Computed values

[optB88-vdW//r2SCAN+rVV10] bare amorphous HfO2 substrate, reaction [C6H5N]H* + Ru(EtCp)2 → [C6H5N]Ru(EtCp)* + EtCpH (Ru(EtCp)2 = bis(ethylcyclopentadienyl)ruthenium) at a full inhibitor layer of aniline (bound by aniline → C6H6N* + H*; 1.7 per nm²), slab cell with a surface area of 1.19 nm² (remark: not checked against measurements; one patch of a glass that a learned potential made): transition-state energy (relative to the separated reactants) = 2.02 eV, reaction energy (from the separated reactants to the adsorbed products) = 1.12 eV, reaction energy (from the separated reactants to the separated products) = 1.83 eV
[r2SCAN+rVV10] bare Ru(0001), reaction HfCp2Me2 → Hf(C5H5)Me2* + C5H5* (HfCp2Me2 = bis(cyclopentadienyl)dimethylhafnium) at a full inhibitor layer of bis(dimethylamino)dimethylsilane (bound by SiMe2(NMe2)2 → SiC6H17N2* + ½ H2; 1.9 per nm²), less one molecule per cell,, 1.57 nm² cell (remark: not checked against measurements; an unconfirmed saddle): transition-state energy (relative to the separated reactants) = -0.54 eV, activation barrier (from the adsorbed state) = 0.99 eV
[ωB97M-V//r2SCAN+rVV10] methylated amorphous SiO2 (a model of SiOCH), with 2.8 Si-CH3 and 1.4 OH per nm², reaction O-[C3H9Si]* + Ni(dmap)2 → O-Ni(dmap)* + [C3H9Si]dmap (Ni(dmap)2 = bis(1-dimethylamino-2-propoxo)nickel) at a full inhibitor layer of (dimethylamino)trimethylsilane (bound by SiMe3(NMe2) + H* → SiC3H9* + C2H7N; 0.7 per nm²), 1.45 nm² cell (remark: not checked against measurements; an unconfirmed saddle; one patch of a glass that a learned potential made; the slab may have a lower form): transition-state energy (relative to the separated reactants) = 1.04 eV, activation barrier (from the adsorbed state) = 2.05 eV
[optB88-vdW//r2SCAN+rVV10] bare copper(111), reaction [C6H5N]H* + Ru(EtCp)(NC4H4) → [C6H5N]Ru(NC4H4)* + EtCpH (Ru(EtCp)(NC4H4) = (ethylcyclopentadienyl)(pyrrolyl)ruthenium) at a full inhibitor layer of aniline (bound by aniline → C6H6N* + ½ H2; 5.4 per nm²), less one molecule per cell,, slab cell with a surface area of 1.48 nm² (remark: not checked against measurements; a lower path may exist; from a constrained structure, not a true saddle): transition-state energy (relative to the separated reactants) = 5.45 eV, activation barrier (from the adsorbed state) = 6.23 eV
[rev-vdW-DF2//r2SCAN+rVV10] TiN(111), with a full layer of O in the places of the next N, and H on one O in three, carrying the product of O-H* + Ru(EtCp)2 → O-Ru(EtCp)* + EtCpH, reaction Ru(EtCp)* + H2 → RuH* + EtCpH, slab cell with a surface area of 0.93 nm² (remark: not checked against measurements; a lower path may exist; a structure isn't fully relaxed; its electronic state is in doubt; the precursor's own reaction is doubtful): transition-state energy (relative to the separated reactants) = 1.11 eV
[RPBE//r2SCAN+rVV10] molybdenum (110) surface with an ordered (2×1) oxygen adlayer in three-fold hollows at half-monolayer coverage, reaction Ru(tmm)(CO)3 → C7H5O3Ru* + H* (by C-H scission, on the surface's metal atoms; Ru(tmm)(CO)3 = tricarbonyl(trimethylenemethane)ruthenium), slab cell with a surface area of 1.12 nm² (remark: r2SCAN+rVV10 missed its lab check on barriers; the saddle may be that of another motion): transition-state energy (relative to the separated reactants) = 1.84 eV
[rev-vdW-DF2//r2SCAN+rVV10] amorphous Si3N4 with 4.3 NH2 and 4.3 NH per nm², reaction N-H* + HfCp(NMe2)3 → N-Hf(C5H5)(NMe2)2* + HNMe2 (HfCp(NMe2)3 = (cyclopentadienyl)tris(dimethylamido)hafnium) at a full inhibitor layer of octylphosphonic acid (bound by OctPO3H2 + NH2* → PC8H18O3* + NH3; 4.3 per nm²), less one molecule per cell,, 1.16 nm² cell (remark: not checked against measurements; from a constrained structure, not a true saddle; its edge-sharing tetrahedra may be unusually reactive; one patch of a glass that a learned potential made; the reference layer relaxed to a lower form; the slab has a lower form): transition-state energy (relative to the separated reactants) = 6.10 eV, activation barrier (from the adsorbed state) = 6.73 eV, shift of the transition-state energy by the inhibitor (inhibited less uninhibited surface, each at its best site) = 6.41 eV
[rev-vdW-DF2//r2SCAN+rVV10] bare tungsten(110), reaction Al(iBu)3 → Al(iBu)2* + iBu* (Al(iBu)3 = triisobutylaluminium) at a full inhibitor layer of butanethiol (bound by BuSH → C4H9S* + ½ H2; 6.1 per nm²), less one molecule per cell,, slab cell with a surface area of 1.48 nm² (remark: not checked against measurements; from a constrained structure, not a true saddle; the inhibitors move aside, over an unknown barrier; the reference layer relaxed to a lower form): transition-state energy (relative to the separated reactants) = 6.09 eV, activation barrier (from the adsorbed state) = 6.74 eV, shift of the transition-state energy by the inhibitor (inhibited less uninhibited surface, each at its best site) = 8.68 eV
[HSE06-D3(BJ)//r2SCAN+rVV10] amorphous Al2O3 with 7.2 OH/nm², reaction O-H* + MoCl5 → O-MoCl4* + HCl at a full inhibitor layer of (dimethylamino)dimethyl(3,3,3-trifluoropropyl)silane (bound by SiMe2(C2H4CF3)(NMe2) + H* → SiC5H10F3* + C2H7N; 1.8 per nm²), slab cell with a surface area of 1.11 nm² (remark: not checked against measurements; an unconfirmed saddle; one patch of a glass that a learned potential made; the slab has a lower form): transition-state energy (relative to the separated reactants) = 0.27 eV, activation barrier (from the adsorbed state) = 1.16 eV, shift of the transition-state energy by the inhibitor (inhibited less uninhibited surface, each at its best site) = 1.72 eV